DFT results

compound  symmetry  system  theory  result
intermetallic Zr$_{3}$PdAu$_{2}$Zn$_{3}$  P-62m, No. 189  neutral Zn self-interstitial ($\mathrm{Zn_{i}}$), simulation box of 27 atoms  DFT-HSE06  electronic DOS in a window of about ±0.4 eV centered on the Fermi energy 0.494 states/eV per atom
platinum boride Pt$_{5}$B$_{2}$  C2/c, No. 15  (001) facet, thickness t = 11.4 Å  PET-OMat-S (machine-learned potential)  γ$_{surf}$ 1.48 J m-2